First-principles data

Calculations on the aqueous cleavage of the Ge-O bond of Ge(GeH3)2(OH)-OGeH3 (a cluster model of germanium's native oxide) by H2O2 (keeping its O-O bond) (3 added explicit waters, c(etchant) = 1 mol/L, along the associative path) with ωB97M-V/SMD//B3LYP-D4 (remark: this method missed its lab check) yield an electronic energy of the product complex relative to the isolated reactants of -41.1 kJ/mol.

Calculations on neutral hydrolysis of the Zr–N bond of Zr(OH)3-NH2 (a model cluster for the oxidized zirconium nitride surface) in water (3 extra explicit H2O, pure water, hydrolysis reaction) with ωB97M-V/SMD//B3LYP-D4 (remark: this method missed its lab check; includes the metal's uptake of water; the metal may hold too few waters) yield an electronic energy of the product complex relative to the isolated reactants of -133.7 kJ/mol.